Computed values

With r2SCAN+rVV10, we obtain for one H2 molecule in a-GeS2 (at one cell's lowest site, centred 3.12 Å from the nearest atom of the undisturbed glass, closest contact H to S 2.98 Å, at rest) (remark: a learned potential made the glass) a net AIM charge on the molecule of -0.02 e, a guest molecule bond length of 0.749 Å, a max. glass-atom displacement of 0.14 Å and a deformation energy of the glass of 0.01 eV.

With r2SCAN+rVV10, we obtain for one NH3 molecule in a-Si4O5N2 (at one cell's lowest site, centred 2.4 Å from the nearest atom of the undisturbed glass, closest contact N to Si 2.04 Å, at rest) (remark: a learned potential made the glass) a net AIM charge on the molecule of 0.05 e, an internuclear distance of the longest bond in the molecule of 1.024 Å, a max. glass-atom displacement of 0.30 Å and a deformation energy of the glass of 0.99 eV.

Calculations on one H2 molecule in amorphous SiOCN (hydrogen content 11 at.%, cell composition Si40O40N18C10H14) (at one cell's lowest site, centred 2.33 Å from the nearest atom of the undisturbed glass, closest contact H to H 2.34 Å, at rest) with r2SCAN+rVV10 (remark: the glass is a bond-switching model) yield a net AIM charge on the molecule of 0.00 e, a guest molecule bond length of 0.748 Å, a max. glass-atom displacement of 0.03 Å and a deformation energy of the glass of 0.00 eV.

Calculations on one HF molecule in amorphous Si36O75H6 cell representing SiO2 with one OH per six silicon atoms (at one cell's lowest site, centred 2.55 Å from the nearest atom of the undisturbed glass, closest contact H to O 1.59 Å, at rest) with r2SCAN+rVV10 (remark: the glass is a bond-switching model) yield a net AIM charge on the molecule of -0.05 e, a guest molecule bond length of 0.965 Å, a max. glass-atom displacement of 0.25 Å and a deformation energy of the glass of 0.12 eV.

With r2SCAN+rVV10, we obtain for one N2 molecule in a-SiO2 (at one cell's lowest site, centred 3.1 Å from the nearest atom of the undisturbed glass, closest contact N to O 3.07 Å, at rest) (remark: a learned potential made the glass) a net AIM charge on the molecule of 0.00 e, a guest molecule bond length of 1.112 Å, a max. glass-atom displacement of 0.04 Å and a deformation energy of the glass of 0.00 eV.

With r2SCAN+rVV10, we obtain for one NO molecule in amorphous SiN:H containing 20 at.% hydrogen (modeled as Si44N62H26) (at one cell's bottleneck, centred 0.99 Å from the nearest atom of the undisturbed glass, closest contact N to Si 1.99 Å, at the transition state) (remark: the glass is a bond-switching model; the search can miss sites where the gas takes an electron or reacts; for the intact gas, which may also react with the glass; the gas reacts beyond the saddle; the gas is partly an ion, which semilocal DFT favours; some of the gas's spin passes to the glass) a net AIM charge on the molecule of -0.40 e, a guest-to-free-molecule spin moment ratio of 0.70, a guest molecule bond length of 1.181 Å, a max. glass-atom displacement of 1.61 Å and a deformation energy of the glass of 2.72 eV.

With r2SCAN+rVV10, we obtain for one CH4 molecule in a-SiC:H (42 at.% H, Si40C44H60) (at one cell's lowest site, centred 1.65 Å from the nearest atom of the undisturbed glass, closest contact H to H 1.92 Å, at rest) (remark: the glass is a bond-switching model) a net AIM charge on the molecule of -0.02 e, an internuclear distance of the longest bond in the molecule of 1.091 Å, a max. glass-atom displacement of 0.91 Å and a deformation energy of the glass of 0.25 eV.

With r2SCAN+rVV10, we obtain for one H2O molecule in a-Ta2O5 (at one cell's bottleneck, in a ring of 5 Ta and 5 O atoms, centred 1.7 Å from the nearest atom of the undisturbed glass, closest contact H to O 1.77 Å, at the transition state) (remark: a learned potential made the glass; for the intact gas, which may also react with the glass; a lower path may be missing) a net AIM charge on the molecule of 0.02 e, an internuclear distance of the longest bond in the molecule of 0.983 Å, a max. glass-atom displacement of 0.71 Å and a deformation energy of the glass of 1.41 eV.

Calculations on one N2 molecule in porous low-k organosilicate glass (SiCOH) with two methyl groups per three Si atoms (simulated as Si27C18O45H54) (at one cell's bottleneck, centred 2.7 Å from the nearest atom of the undisturbed glass, closest contact N to H 2.87 Å, at the transition state) with r2SCAN+rVV10 (remark: the glass is a bond-switching model; the top is approximate, as no saddle converged) yield a net AIM charge on the molecule of -0.01 e, a guest molecule bond length of 1.112 Å, a max. glass-atom displacement of 0.16 Å and a deformation energy of the glass of 0.00 eV.

Calculations on one CH4 molecule in hydrogenated amorphous silicon, with 10% H (modelled as H12Si108) (at one cell's bottleneck, in a ring of 11 Si atoms, centred 0.84 Å from the nearest atom of the undisturbed glass, closest contact H to H 1.86 Å, at the transition state) with r2SCAN+rVV10 (remark: a learned potential made the glass) yield a net AIM charge on the molecule of -0.10 e, an internuclear distance of the longest bond in the molecule of 1.088 Å, a max. glass-atom displacement of 1.56 Å and a deformation energy of the glass of 1.64 eV.

Calculations on one H2 molecule in a-HfO2 (at one cell's bottleneck, in a ring of 4 Hf and 4 O atoms, centred 1.28 Å from the nearest atom of the undisturbed glass, closest contact H to O 1.48 Å, at the transition state) with r2SCAN+rVV10 (remark: a learned potential made the glass; bonds of the glass change; for the intact gas, which may also react with the glass) yield a net AIM charge on the molecule of -0.04 e, a guest molecule bond length of 0.773 Å, a max. glass-atom displacement of 0.74 Å and a deformation energy of the glass of 1.16 eV.

With r2SCAN+rVV10, we obtain for one H2O molecule in amorphous hydrogenated silicon carbonitride (a-SiCN:H) containing 39 at.% hydrogen (Si36N22C28H54 model) (at one cell's lowest site, centred 1.84 Å from the nearest atom of the undisturbed glass, closest contact O to H 1.83 Å, at rest) (remark: the glass is a bond-switching model; for the intact gas, which may also react with the glass) a net AIM charge on the molecule of -0.03 e, an internuclear distance of the longest bond in the molecule of 0.984 Å, a max. glass-atom displacement of 0.17 Å and a deformation energy of the glass of 0.06 eV.

Calculations on one NO molecule in hydrogenated amorphous carbon (a-C:H) with 36% H (modelled as C96H54) (at one cell's bottleneck, in a ring of 17 C atoms, centred 1.46 Å from the nearest atom of the undisturbed glass, closest contact N to H 1.98 Å, at the transition state) with r2SCAN+rVV10 (remark: the glass is a bond-switching model; the search can miss sites where the gas takes an electron or reacts; a lower path may be missing) yield a net AIM charge on the molecule of -0.20 e, a guest-to-free-molecule spin moment ratio of 0.92, a guest molecule bond length of 1.181 Å, a max. glass-atom displacement of 0.63 Å and a deformation energy of the glass of 0.64 eV.

With r2SCAN+rVV10, we obtain for one CO molecule in amorphous SiBCN with 8% H (modelled as Si28B24N54C8H10) (at one cell's bottleneck, in a ring of 4 Si, 4 B, 2 C and 6 N atoms, centred 1.84 Å from the nearest atom of the undisturbed glass, closest contact O to H 1.88 Å, at the transition state) (remark: the glass is a bond-switching model; for the intact gas, which may also react with the glass) a net AIM charge on the molecule of -0.17 e, a guest molecule bond length of 1.152 Å, a max. glass-atom displacement of 0.46 Å and a deformation energy of the glass of 0.31 eV.

Calculations on one triplet O2 molecule in borophosphosilicate glass with three B and two P to 14 Si (modelled as Si28B6P4O75) (at one cell's lowest site, centred 3.01 Å from the nearest atom of the undisturbed glass, closest contact O to O 2.91 Å, at rest) with r2SCAN+rVV10 (remark: the glass is a bond-switching model; the search can miss sites where the gas takes an electron or reacts) yield a net AIM charge on the molecule of -0.02 e, a guest-to-free-molecule spin moment ratio of 0.99, a guest molecule bond length of 1.223 Å, a max. glass-atom displacement of 0.05 Å and a deformation energy of the glass of 0.00 eV.

Calculations on one N2 molecule in a-Al2O3 (at one cell's bottleneck, in a ring of 5 Al and 5 O atoms, centred 0.79 Å from the nearest atom of the undisturbed glass, closest contact N to Al 2.18 Å, at the transition state) with r2SCAN+rVV10 (remark: a learned potential made the glass; bonds of the glass change; for the intact gas, which may also react with the glass; a lower path may be missing) yield a net AIM charge on the molecule of -0.24 e, a guest molecule bond length of 1.128 Å, a max. glass-atom displacement of 1.52 Å, a deformation energy of the glass of 2.45 eV and a strain energy still stored in the matrix after removal of the gas species of 0.98 eV.

Calculations on one HCl molecule in organosilicate glass (SiCOH) with one methyl group to each Si (modelled as Si22C22O33H66) (at one cell's lowest site, centred 2.17 Å from the nearest atom of the undisturbed glass, closest contact H to O 1.88 Å, at rest) with r2SCAN+rVV10 (remark: the glass is a bond-switching model) yield a net AIM charge on the molecule of -0.03 e, a guest molecule bond length of 1.303 Å, a max. glass-atom displacement of 0.78 Å and a deformation energy of the glass of 0.11 eV.

Calculations on one HCl molecule in H-free a-SiO_xC_y with 9 at.% C (cell composition Si42C10O64) (at one cell's lowest site, centred 3.29 Å from the nearest atom of the undisturbed glass, closest contact H to O 2.17 Å, at rest) with r2SCAN+rVV10 (remark: the glass is a bond-switching model; for the intact gas, which may also react with the glass) yield a net AIM charge on the molecule of 0.01 e, a guest molecule bond length of 1.289 Å, a max. glass-atom displacement of 0.26 Å and a deformation energy of the glass of 0.02 eV.

Calculations on one NO molecule in fluorinated silica glass (SiOF) at 7 at.% F (simulated as Si36F8O68) (at one cell's lowest site, centred 2.95 Å from the nearest atom of the undisturbed glass, closest contact N to O 2.88 Å, at rest) with r2SCAN+rVV10 (remark: the glass is a bond-switching model; the search can miss sites where the gas takes an electron or reacts) yield a net AIM charge on the molecule of -0.01 e, a guest-to-free-molecule spin moment ratio of 0.97, a guest molecule bond length of 1.165 Å, a max. glass-atom displacement of 0.06 Å and a deformation energy of the glass of 0.00 eV.

With r2SCAN+rVV10, we obtain for one H2 molecule in trigonally bonded (sp²) a-BN (at one cell's lowest site, centred 3.05 Å from the nearest atom of the undisturbed glass, closest contact H to B 2.97 Å, at rest) (remark: the glass is a bond-switching model; for the intact gas, which may also react with the glass) a net AIM charge on the molecule of -0.01 e, a guest molecule bond length of 0.748 Å, a max. glass-atom displacement of 0.02 Å and a deformation energy of the glass of 0.00 eV.

Calculations on one H2O molecule in amorphous organosilicate dielectric (SiCOH) averaging 0.33 methyl groups per silicon atom (simulated as Si30C10O55H30) (at one cell's lowest site, centred 2.31 Å from the nearest atom of the undisturbed glass, closest contact H to O 1.99 Å, at rest) with r2SCAN+rVV10 (remark: the glass is a bond-switching model) yield a net AIM charge on the molecule of -0.01 e, an internuclear distance of the longest bond in the molecule of 0.972 Å, a max. glass-atom displacement of 0.12 Å and a deformation energy of the glass of 0.03 eV.

With r2SCAN+rVV10, we obtain for one triplet O2 molecule in a-Si2N2O (at one cell's bottleneck, centred 1 Å from the nearest atom of the undisturbed glass, closest contact O to O 2.14 Å, at the transition state) (remark: a learned potential made the glass; the search can miss sites where the gas takes an electron or reacts; for the intact gas, which may also react with the glass; the gas reacts beyond the saddle; the gas is partly an ion, which semilocal DFT favours; another electronic state may be lower) a net AIM charge on the molecule of -0.38 e, a guest-to-free-molecule spin moment ratio of 0.81, a guest molecule bond length of 1.267 Å, a max. glass-atom displacement of 1.12 Å and a deformation energy of the glass of 2.85 eV.

With r2SCAN+rVV10, we obtain for one NO molecule in Si32P4O74 model of phosphosilicate glass with one phosphorus atom per eight silicon atoms (at one cell's bottleneck, in a ring of 9 Si, 1 P and 10 O atoms, centred 2.25 Å from the nearest atom of the undisturbed glass, closest contact N to O 2.37 Å, at the transition state) (remark: the glass is a bond-switching model; the search can miss sites where the gas takes an electron or reacts) a net AIM charge on the molecule of -0.07 e, a guest-to-free-molecule spin moment ratio of 0.97, a guest molecule bond length of 1.173 Å, a max. glass-atom displacement of 0.49 Å and a deformation energy of the glass of 0.34 eV.

Calculations on one H2 molecule in a-MgSiO3 (at one cell's lowest site, centred 2.13 Å from the nearest atom of the undisturbed glass, closest contact H to Mg 2.09 Å, at rest) with r2SCAN+rVV10 (remark: a learned potential made the glass) yield a net AIM charge on the molecule of -0.02 e, a guest molecule bond length of 0.756 Å, a max. glass-atom displacement of 0.07 Å and a deformation energy of the glass of 0.03 eV.